Calculated properties

Crystal & Space group & Case & Method & Remark & Result \\
\hline
non-crystalline In-Ga oxide of metal composition In:Ga = 1:1 & - & O atom (bonded to 2 In and 1 Ga; 3.70 Å from the defect) at an O vacancy holding one H (charge +1; as H on metal; the missing O was bonded to 1 In and 2 Ga; nearest metals Ga at 1.6 Å, In at 2.1 Å, Ga at 2.1 Å, In at 3.5 Å and Ga at 3.7 Å) & LAK on r2SCAN geometries & such values missed their lab check; a learned potential made the glass & quadrupole coupling C_Q of ¹⁷O 3.95 MHz \\
a shorted capacitor of polar (Pca21) Hf0.5Zr0.5O2 (001) between Mo(110) electrodes & - & 8 cation planes thick, ordered alloy, bcc Mo strained to fit the film, single domain, polarization counted from cubic fluorite, with In in place of all the outermost cations and 1/2 O removed for each outermost cation at its top interface, polarized away from the top interface & LDA on r2SCAN+rVV10 geometries & not checked against measurements; an interface reacted & out-of-plane electric field in the film (negative if it opposes the polarization) -10.0 MV/cm \\
a Si dangling bond (backed by two Si and one O) with added H near the interface of HfSiO4 on Si(001) & - & 0.6 Å into the Si from interface 2, the lower (001) face of Si against HfSiO4 & DFT-r2SCAN & one site in one model; shallow levels aren't counted; a lower structure may be missing & stable charge across the gap of Si 0.00 e \\
alpha-alumina & R-3c, rhombohedral & N_O–Zr_Al center, charge 0, atom: Zr with 1 N at 1.91 Å and 5 O at 2.01 to 2.24 Å, part of the defect & r2SCAN ΔSCF & such values missed their lab check, which had only other elements & core-level Zr 3d binding-energy shift (relative to Zr on Al's site at charge +1) -1.60 eV; initial-state part of the Zr 3d shift (relative to Zr on Al's site at charge +1) -1.51 eV; final-state (screening) part of the Zr 3d shift (relative to Zr on Al's site at charge +1) -0.09 eV \\
the reaction chd* → cyclo[CH2CHCHCHCHCH]* + H* on Ru(0001) precovered with 1.3 hfac per nm² & - & 1.59 nm² cell, chd: 1,3-cyclohexadiene, hfac: hexafluoroacetylacetonate & optB88-vdW//rev-vdW-DF2 & the same calculation in rev-vdW-DF2 missed its lab check on clean surfaces' barriers; any barrier to entering the layer is left out & energy of the transition state relative to the gas-phase reactant -2.54 eV \\
amorphous In2O3 (a-In2O3) & - & O atom (bonded to 3 In at 2.06 to 2.18 Å), defect-free, melt-quenched sample 5 & r2SCAN with semicore states & such values missed their lab check; a learned potential made the glass & quadrupole coupling C_Q of ¹⁷O 4.06 MHz \\
amorphous phase of In-Ga-Zn-O with 2:1:2 cation stoichiometry & - & In atom (bonded to 6 O; to 5 O without the defect; 3.85 Å from the defect) at an O vacancy with one H 2.9 Å away (charge -1; as H on metal; the missing O was bonded to 2 Ga and 1 Zn; the metals nearest to the vacant site are In at 2.1 Å, In at 2.1 Å, Zn at 2.2 Å, Zn at 3.3 Å and Ga at 3.4 Å) & DFT-r2SCAN & such values missed their lab check, which had only other elements; a learned potential made the glass; it may ionize in a larger cell; metals trap two of the electrons, and in HSE06 such forms are almost never as stable as charge +1; includes a lasting rearrangement of the glass & quadrupole coupling C_Q of ¹¹⁵In -113 MHz; field-gradient asymmetry η 0.27 \\
amorphous phase of In-Ga-Zn-O with 3:2:1 cation stoichiometry & - & In atom (bonded to 5 O; 3.74 Å from the defect) at an O vacancy (charge 0; the missing O was bonded to 3 In and 1 Ga; nearest metals In at 1.9 Å, In at 2.1 Å, In at 2.4 Å, Ga at 2.4 Å and Ga at 3.7 Å) & DFT-r2SCAN & not checked against measurements; a learned potential made the glass; it may ionize in a larger cell; with the core hole its sign may differ & initial-state In 1s binding-energy shift (relative to its element's mean in the defect-free film) -0.22 eV; initial-state In 1s binding-energy shift (relative to the same atom without the defect) -0.10 eV \\
thermal ALD of Rh on Rh(111) from Rh(EtCp)(CO)2, then N2H4 & - & doses: 10 Pa for 2 s then 100 Pa for 10 s, with 5 s purges & a mean-field microkinetic model on optB88-vdW//rev-vdW-DF2 (worse than guessing on published processes) & this model missed its lab check; the model has no sink for the precursor's carbon, so any that stays limits growth; no growth of Rh, with solid C favoured; that may be false, as this functional puts deposition too far uphill & net Rh growth per cycle (200 °C) 0.048 atoms/nm² \\
β-Si3N4(0001) (NH2: 6.0 nm⁻², NH: 6.0 nm⁻²) & - & band of the Si-N stretch of NH2 bonded to Si (mixed with the motion of the slab's own bonds; 3 modes per cell) at the reacting site after the step N-H* + Hf(MeCp)2Me(OMe) → N-Hf(MeCp)2(OMe)* + CH4, supercell cross-section 1.5 nm² & DFT-PBEsol & not checked against measurements; the product may have lower forms & infrared intensity (per cell, field normal to the surface) 4.7 km/mol \\
non-crystalline Ga-Zn oxide of metal composition Ga:Zn = 1:2 & - & Zn atom (bonded to 4 O; 3.82 Å from the defect) at an O vacancy (charge 0; the missing O was bonded to 3 Ga and 1 Zn; nearest metals Ga at 1.6 Å, Ga at 1.7 Å, Ga at 2.1 Å, Zn at 2.4 Å and Ga at 3.1 Å) & HSE06 on r2SCAN geometries & such values missed their lab check; a learned potential made the glass; the sign means little, as η is near 1 & quadrupole coupling C_Q of ⁶⁷Zn -26.4 MHz \\
Mo at the Rh(111)/TiN(111) coincidence interface with N-terminated TiN & - & A = 1.00 nm² per solute, coincidence lattice of 16:13 surface meshes, azimuthal rotation 13.9°, TiN strained by -0.4% and -0.4% & DFT-r2SCAN & not checked against measurements; an idealized interface, with no sites tried inside the TiN & segregation energy from a substitutional site in bulk Rh (negative if bound) (most stable site) -0.47 eV \\
non-crystalline Ga-Zn oxide of metal composition Ga:Zn = 1:1 & - & O atom (bonded to 3 Ga; 2.85 Å from the defect) at an O vacancy holding one H (charge +1; as H on metal; the missing O was bonded to 2 Ga and 1 Zn; nearest metals Ga at 1.6 Å, Ga at 2.0 Å, Zn at 2.5 Å, Zn at 3.1 Å and Zn at 3.3 Å) & LAK on r2SCAN geometries & such values missed their lab check; a learned potential made the glass & quadrupole coupling C_Q of ¹⁷O 5.75 MHz \\
Mo5Si3-on-Mo5Si3(110) thermal ALD (Si termination, Mo(N(CH3)2)4 first, Si3H8 second) & - & doses: 10 Pa for 2 s then 100 Pa for 10 s, with 5 s purges & a mean-field microkinetic model on RPBE//rev-vdW-DF2 (worse than guessing on published processes) & this model missed its lab check; growth from the precursor alone may be false; the model has no sink for the precursor's carbon, so any that stays limits growth; saturation is unsure, as dense layers rebuild the surface; no growth of Mo5Si3; that may be false, as this functional puts deposition too far uphill & net Mo growth per cycle (400 °C) 0.00 atoms/nm²; net Si growth per cycle (400 °C) 0.00 atoms/nm² \\
N2O* → NO* + N* on Mo(110) already carrying 10.7 × 10¹⁴ CO/cm² & - & cell cross-section 1.12 nm^2 & harmonic transition-state theory on optB88-vdW//rev-vdW-DF2 & the same calculation in rev-vdW-DF2 missed its lab check on clean surfaces' barriers; an adsorbed state may be short-lived; the barrier may be too high, as the path starts above the reactants' lowest state & log10 of the forward rate constant in s⁻¹ (200 °C) 8.0; log10 of the forward rate constant in s⁻¹ (300 °C) 9.0; log10 of the forward rate constant in s⁻¹ (400 °C) 9.7 \\
free-standing (100) slab of polar orthorhombic (Pca21) Hf0.5Zr0.5O2 with 6 cation layers & - & polar axis c, Hf and Zr in alternate planes, 1×2 cell, bare, doped with 1 Ta for Hf and 1 N for O per 51 Å² cell, dopants in the outermost cation layer at the face with the lower vacuum level before doping & r2SCAN+rVV10 & not checked against measurements; the doped film is only metastable & mean change on doping in the bond vectors of cation layer 1 (counted from the face with the higher vacuum level before doping) 0.00 Å; mean change on doping in the bond vectors of cation layer 2 (counted from the face with the higher vacuum level before doping) 0.01 Å; mean change on doping in the bond vectors of cation layer 3 (counted from the face with the higher vacuum level before doping) 0.01 Å; mean change on doping in the bond vectors of cation layer 4 (counted from the face with the higher vacuum level before doping) 0.03 Å; mean change on doping in the bond vectors of cation layer 5 (counted from the face with the higher vacuum level before doping) 0.07 Å; mean change on doping in the bond vectors of cation layer 6 (counted from the face with the higher vacuum level before doping) 0.10 Å \\